Simulation summary

Rb$_2$KScBr$_6$ (space group P2$_1$/c) / r2SCAN+rVV10 shifted to the HSE06 gap / onset of direct absorption at 1 per μm: 4.90 eV / calculated onset above band gap: 0.06 eV / onset of direct absorption at 10 per μm: 4.98 eV / direct absorption at 589 nm: 0.00 per μm / efficiency of an ideal solar cell 0.5 μm thick by direct absorption: 0.0 %